Calculations on La₂O₆SrTi (space group R3̄) with r2SCAN (remark: doubtful) yield a CBM effective mass of 2.00 mₑ.
With r2SCAN, we obtain for Ag₂CsFrTe₂ (space group P3̄m1) a CBM effective mass of 0.11 mₑ.